First-principles data

crystal	space group	functional	B0 [GPa]
NiPb24Sn7Te32	R3m	r2SCAN+rVV10	37
Hg8MnSe12Zn3	P1	r2SCAN+rVV10	57
Ni4O9Ta2	P-3c1	r2SCAN+U	192
La3ScAl8	R3m	r2SCAN	74
Ba2ZnIn3	Cm	r2SCAN+rVV10	35
Hf2SnN MAX phase	P63/mmc	r2SCAN	161
C6Hf5Nb	C2/m	r2SCAN	258
GaO4V2	I4_1/amd	r2SCAN+U	206
Al2SrTe4	I422	r2SCAN+rVV10	29
BIrMg	Pnma	r2SCAN+rVV10	185
TeTi7	Fm-3m	PBEsol	121
NiRh2Ti	P4/mmm	r2SCAN	232